Computed values

derived from the RPA on formation and cohesion (on r2SCAN's orbitals) predicts that CaSc2O4 (Pnma) has a random-phase approximation (RPA) formation energy E_f normalized per O atom of -6.49 eV.
derived from the RPA on formation and cohesion (on r2SCAN's orbitals) predicts that YAgO2 (P63/mmc) has a random-phase approximation (RPA) formation energy E_f normalized per O atom of -5.00 eV.
derived from the RPA on formation and cohesion (on r2SCAN's orbitals) predicts that SrLa3Y3HfO12 (P1) has a random-phase approximation (RPA) formation energy E_f normalized per O atom of -6.19 eV.
derived from the RPA on formation and cohesion (on r2SCAN's orbitals) gives BaLa3Y2ScHfO12 (P1) a random-phase approximation (RPA) formation energy E_f normalized per O atom of -6.20 eV.
derived from the RPA on formation and cohesion (on r2SCAN's orbitals) gives La4Y2O9 (C2/m) a random-phase approximation (RPA) formation energy E_f normalized per O atom of -6.15 eV.
derived from the RPA on formation and cohesion (on r2SCAN's orbitals) predicts that delafossite YCuO2 (R-3m) has a random-phase approximation (RPA) formation energy E_f normalized per O atom of -5.31 eV.